DFT results

We ran DFT (r2SCAN) on SrPb4O5 in C2/m, #12 (remark: doubtful: it includes the strain energy of another functional's geometry) and found that its formation energy per atom is -1.40 eV per atom.